At the r²SCAN+rVV10//rev-vdW-DF2 level, the reaction Ru(Me-amd)2(CO)* → Ru(Me-amd)2* + CO* on Ru(10-11) (Me-amd: N,N'-dimethylacetamidinate) (remark: the same calculation in rev-vdW-DF2 missed its lab check) shows an activation energy (E$_a$) relative to the adsorbed reactant state of 0.25 eV. At the scalar-relativistic Hartree-Fock level, an isolated neutral V–Kr atom pair (lowest electronic state found, head-on collision, vs. center-of-mass energy) (remark: not checked against measurements) shows a distance of closest approach at 1 eV of 2.552 Å, a distance of closest approach at 3 eV of 2.090 Å, a distance of closest approach at 10 eV of 1.725 Å, a distance of closest approach at 30 eV of 1.403 Å, a distance of closest approach at 100 eV of 1.068 Å and a distance of closest approach at 300 eV of 0.812 Å. At the ωB97M-V/SMD//B3LYP-D4 with 12 explicit outer waters level, [SnF$_3$(OH)(H$_2$O)$_2$](aq) (S = 0 state in an octahedral environment) shows a summed IAO partial charge of the outer waters of 0.21 e. According to r²SCAN+rVV10 with HSE06 band edges, Ru$_{\mathrm{i}}$ in 2H-WSe$_2$ (remark: a lower state may be missing; less sure for a partly filled d or f shell; a charge may not be stable) has a (+/2+) double donor level above the valence band of 0.24 eV, a (+/2+) double donor level below the conduction band of 1.26 eV, a (2-/-) double acceptor level above the valence band of 1.21 eV and a (2-/-) double acceptor level below the conduction band of 0.29 eV. According to r²SCAN+rVV10, the reaction Si-O + H2O → Si-OH + H-O of one molecule with one Si-O bond in amorphous Zn2SiO4 (at one 1.65 Å bond picked as typical, with the attacked Si bonded to 4 O, and the leaving O to 1 Si and 2 Zn at angles of 117° and 134° to the bond) (remark: a learned potential made the glass; other bonds change too; the highest of 2 saddles; rough, as the saddle's unstable mode wasn't resolved) has a zero-point energy correction to the transition-state energy relative to the free gas and the empty glass of 0.09 eV. According to harmonic transition-state theory on rev-vdW-DF2, the elementary step CH$_2$CCHC* → CHCCHC* + H* at the Al/Ir-terminated (110) surface of IrAl (remark: this method missed its lab check on barriers) has a lg(k$_{fwd}$/s⁻¹) at 200 °C of 7.2, a lg(k$_{fwd}$/s⁻¹) at 300 °C of 8.3, a lg(k$_{fwd}$/s⁻¹) at 400 °C of 9.1 and a log10 k$_b$ (s⁻¹ per site, unit coverages) at 300 °C of 4.6. According to ωB97X-D3(BJ), TS(WO$_2$Cl$_2$ + NH$_3$ → W(NH$_2$O)(OH)Cl$_2$, gas-phase addition) (S = 0 pathway, step 2 of 2) has a H–N distance (bond broken in the reaction) of 1.29 Å, a H-N Mayer bond order (bond broken by the reaction) of 0.50, a H–O separation for the bond created by the reaction of 1.20 Å, a Mayer bond order for the hydrogen–oxygen bond established in the course of the reaction of 0.50, a N–O separation for the bond created by the reaction of 1.39 Å and a Mayer bond order for the nitrogen–oxygen bond established in the course of the reaction of 1.02. According to r²SCAN-D4//ωB97X-D3(BJ), the gas-phase ion-pair formation e⁻ + ZrF4(SMe2) → ZrF4⁻ + Me2S⁺ + e⁻ (remark: not checked against measurements) has an E$_{th}$ (thermochemical, 0 K) of 8.54 eV. At the r²SCAN+rVV10 level, a C atom (in C2H5; bonded to 3 H and C) of reacted C2H4 (turned into C2H5 (with H from the slab, on Si)) on Si(111) slab with every first-layer Si singly terminated by H (adsorbate coverage of 0.87 per nm²) (remark: other products may be lower) shows a d(C–H) of 1.09 Å, a C–C bond length of 1.53 Å and a Δz above the uppermost heavy atom of the adsorbate-free surface of 2.8 Å. At the a collision-limit estimate on CCSD(T)//PBE0-D3(BJ) with Lindemann falloff level, the gas-phase reaction WF3 → WF2 + F (remark: not checked against measurements; spin-orbit coupling is treated only roughly; a ground state's spin is unsure) shows an upper bound on the rate constant as log10(k/s⁻¹), 300 °C, 100 Pa N$_2$ of -33.2. At the PBE0-D3(BJ) level, the gas-phase reaction Mn(MeCp)2 → Mn(MeCp) + MeCp (remark: not checked against measurements; a ground state's spin is unsure) shows a ΔH$_{diss}$(298 K) of the bond of 249.5 kJ/mol and a reaction entropy at 298 K and 1 bar of 237 J/(mol K). At the HSE06 (partly with r²SCAN force constants) + T-matrix and Boltzmann transport level, Pt$_{\mathrm{In}}$ in Ga1 In1 O4 Zn1 (R3m, rhombohedral) (ordered approximant, 1e20 defects/cc, each with charge +1, excl. free-carrier scattering, directional avg.) (remark: the same calculation in r2SCAN missed its lab check on dopants that give free carriers; the defect's scattering is probably a little low; the real, disordered material conducts heat much less well; probably a little high, from the phonon mesh) shows a loss of lattice thermal conductivity (LTC) at room temperature of 9.0 % and a thermal resistivity increment ΔW (300 K) of 3.9 m K/kW. At the RPBE-D3//r²SCAN+rVV10 level, SiH3(NMe2) adsorbed on bare α-MoO3(010) (undissociated, 0.77 molecules/nm²) (remark: not checked against measurements; the gap nearly closes, so it's sensitive to the cell and method; at best metastable, as a reacted form is lower in r2SCAN+rVV10) shows a binding energy to the surface (negative if bound) of -0.48 eV. At the r²SCAN with HSE06 band edges level, interstitial As in tetragonal BaTiO3 (P4mm) (remark: the perfect host is probably unstable at 0 K; a lower state may be missing; the host's gap is unsure) shows a (-/3+) transition level above the valence band of 2.92 eV and a (-/3+) transition level below the conduction band of 0.39 eV. According to r²SCAN with semicore states, an O atom (bonded to 2 In, 1 Ga and 1 Zn at 1.86 to 2.26 Å) in amorphous In-Ga-Zn oxide (In:Ga:Zn = 1:2:1) (defect-free, quenched sample 2) (remark: such values missed their lab check; a learned potential made the glass) has a ¹⁷O QCC (C_Q) of 3.05 MHz. According to rev-vdW-DF2 on r²SCAN+rVV10 geometries, the reaction Si-C + CH3OH → Si-OCH3 + H-C of one molecule with one Si-C bond in amorphous SiCN:H with a hydrogen content of 39 at.% (simulation cell Si$_{36}$N$_{22}$C$_{28}$H$_{54}$) (one site picked for a low-lying TS, d(Si–C) = 1.92 Å, attacked Si bound to 2 N + 2 C, leaving C to 1 H + 3 Si, ∠Si–C–X = 93°, 102°, 146°) (remark: barely checked against measurements; the glass is a bond-switching model; probably about 0.2 eV too low, to judge by coupled cluster on molecules) has a barrier height ΔE‡ relative to the infinitely separated molecule and glass of 0.42 eV and an activation energy E$_a$ from the lowest-energy pre-reaction state at the bond of 1.00 eV.